PBEsol predicts that V3Nb2Al (P4/mmm) has a density of states within about 0.2 eV of the Fermi level of 0.957 states/eV per atom, a shear modulus (Hill average) of 50.17 GPa, a Young's modulus (Hill average) of 137.1 GPa, an elastic constant C11 of 260.7 GPa, an elastic constant C12 of 137.2 GPa and an elastic constant C13 of 114.7 GPa. AM05+U+SOC gives O3RuTi (R-3m, no. 166) a density of states within about 0.2 eV of the Fermi level of 0.555 states/eV per atom, a largest spin moment on one atom of 0.069 μB and a largest orbital moment on one atom, in size of 0.006 μB. LDA gives Mo2RhS2Se4 (P3m1) a density of states within about 0.2 eV of the Fermi level of 0.313 states/eV per atom. r2SCAN gives Pd2RuSi5Ti (P3m1, no. 156) a density of states within about 0.2 eV of the Fermi level of 0.365 states/eV per atom. vdW-DF-cx gives Pt a density of states within about 0.2 eV of the Fermi level of 1.818 states/eV per atom, a mean Fermi velocity of 4.279 10⁵ m/s, a shear modulus (Hill average) of 68.71 GPa, a Young's modulus (Hill average) of 190.8 GPa, an elastic constant C11 of 346.2 GPa and an elastic constant C12 of 254.9 GPa. When Pt (Fm-3m) is measured, the shear modulus is 61 GPa (fcc), the Young's modulus is 168 GPa (isotropic), the C11 is 347 GPa (cubic, single crystal, 298 K) and the C12 is 250.7 GPa (single crystal, 300 K). r2SCAN gives Fe7Sn (I4/mmm, no. 139) a density of states within about 0.2 eV of the Fermi level of 0.511 states/eV per atom, a spin polarisation near the Fermi level of -32.10 % and a largest spin moment on one atom of 2.676 μB. r2SCAN gives Ag3Pt (Pm-3m, no. 221) (remark: doubtful) a density of states within about 0.2 eV of the Fermi level of 0.255 states/eV per atom. r2SCAN gives C2Nb2Ti (P4/mbm, no. 127) a density of states within about 0.2 eV of the Fermi level of 0.256 states/eV per atom. PBEsol predicts that Al3Hf3NiPt2 (P-62m, no. 189) (+1.6% uniaxial strain along [0001]) has a density of states within about 0.2 eV of the Fermi level of 0.340 states/eV per atom, an energy relative to the unstrained cell of 1.506 meV/atom and a uniaxial stress, positive in tension of 1.357 GPa. vdW-DF2 gives Au3CoIn2Sn3 (P3m1, no. 156) (on the lattice of In2AgAu3Sn3) a density of states within about 0.2 eV of the Fermi level of 0.658 states/eV per atom and a largest spin moment on one atom of 1.635 μB. r2SCAN predicts that Al3Co3CuW (P4mm, no. 99) has a density of states within about 0.2 eV of the Fermi level of 0.737 states/eV per atom, a spin polarisation near the Fermi level of -36.12 % and a largest spin moment on one atom of 1.901 μB. PBEsol gives Mo2NiW2 (P1, no. 1) (-0.75% biaxial strain in the (001) plane) (remark: doubtful: it relaxed to a cell whose proportions differ from the given one's by over 8%) a density of states within about 0.2 eV of the Fermi level of 1.050 states/eV per atom, an energy relative to the unstrained cell of 1.637 meV/atom and a mean in-plane stress, positive in tension of -2.136 GPa. r²SCAN+SOC predicts that MgMnRh2 (Fm-3m, no. 225) (remark: not the ground state) has a density of states within about 0.2 eV of the Fermi level of 0.855 states/eV per atom, a largest spin moment on one atom of 3.870 μB and a largest orbital moment on one atom, in size of 0.021 μB. WC predicts that CrP (I41md, no. 109) (on the lattice of VP) has a density of states within about 0.2 eV of the Fermi level of 0.838 states/eV per atom, a mean Fermi velocity of 2.211 10⁵ m/s and a largest spin moment on one atom of 0.607 μB. PBEsol gives TiCo7 (Fm-3m) (-2.25% biaxial strain in the (001) plane) a density of states within about 0.2 eV of the Fermi level of 1.264 states/eV per atom, a spin polarisation near the Fermi level of -42.36 %, a largest spin moment on one atom of 1.332 μB, a magnetocrystalline anisotropy (positive for an easy axis) of 0.039 meV/atom, a magnetocrystalline anisotropy per volume (positive for an easy axis) of 0.594 MJ/m³ and an orbital moment of the most magnetic element of 0.056 μB. MVS predicts that Au2InSn2 (P63/mmc, no. 194) (remark: doubtful) has a density of states within about 0.2 eV of the Fermi level of 0.335 states/eV per atom.